Formula; Symmetry; Case; Functional; Remark; Bond distance r_Al–N (bond with the largest elongation, ε_tensile = 24%) [Å]; Bond distance r_Al–N (bond with the largest elongation, ε_tensile = 27%) [Å]; Bond distance r_Al–N (bond with the largest elongation, ε_tensile = 30%) [Å]; Bond distance r_Al–N (bond with the largest elongation, ε_tensile = 33%) [Å]; Bond distance r_Al–N (bond with the largest elongation, ε_tensile = 36%) [Å]
AlN; P63mc; B4 structure, uniaxial strain ε_zz with z ⊥ (11-20), ε_xx = ε_yy = 0; r²SCAN; past the first instability in r2SCAN; 2.173; 2.218; 2.267; 2.315; 2.364